Computed values

| formula | space group | theory | result |
|---|---|---|---|
| RbHoSnBr6 | P312 | r2SCAN+rVV10 shifted to the HSE06 gap | refractive index at long wavelengths 1.90; electronic permittivity 3.62; refractive index at 589 nm 1.97; birefringence at long wavelengths 0.058; birefringence at 589 nm 0.074; Abbe number 17 |
| Ba2RhO5 | Pnma | r2SCAN shifted to the HSE06 gap | refractive index at long wavelengths 2.75; electronic permittivity 7.55; refractive index at 589 nm 3.73; birefringence at long wavelengths 0.097; birefringence at 589 nm 0.684; onset of direct absorption at 1 per μm 1.71 eV |